{"formula": "FeIr3", "sg": "Pm-3m, no. 221", "xc": "r2SCAN", "net moment [μB/atom]": 0.00}
{"formula": "F5HP2", "sg": "P1, no. 1", "xc": "r2SCAN+D4", "net moment [μB/atom]": 0.00}